Simulation summary

Q: What does PBEsol + non-self-consistent spin-orbit coupling on rescaled r2SCAN geometries give for a freestanding 0.99 nm (001) film of Ru2 Si1 (space group #62) (slab of 16 atomic planes cleaved to leave Si 0.24 Å above the underlying Ru plane on each face, conduction along [010] at 300 K) (remark: not checked against measurements)?
A: The Sharvin conductance per unit width is 8.94 G₀/nm, the ballistic conductance per unit area is 0.705 ×10¹⁵ S/m², the ballistic conductance per unit area normalised by its bulk value is 0.968 and the conductivity normalised by its bulk value at the same constant τ is 0.824.